compound & case & functional & remark & result \\
\hline
bare ruthenium(0001) & full inhibitor layer of ethanol (bound by EtOH → C2H5O* + ½ H2), 1.57 nm² surface unit cell, packing density 5.7 molecules/nm² & r2SCAN+rVV10 & - & electronic work function (eWF) 3.27 eV \\
O vacancy occupied by two H in amorphous In-Ga-Zn oxide with In:Ga:Zn = 1:2:1 & averaged across sites & HISS + transition-state theory with r2SCAN prefactors & a learned potential made the glass; not checked against measurements; a larger cell would probably lower r2SCAN's barrier at some sites & log10 hop frequency per second over the lowest barrier taking two H bonded to metals to H$_{2}$, charge 0, 100 °C -6.1; log10 hop frequency per second over the lowest barrier taking two H bonded to metals to H$_{2}$, charge 0, 250 °C -0.7; log10 hop frequency per second over the lowest barrier taking two H bonded to metals to H$_{2}$, charge 0, 400 °C 2.3 \\